{"compound": "FeLi₂BO₄", "space_group": "C222₁", "method": "HSE06", "energy of formation [eV/atom]": -2.2}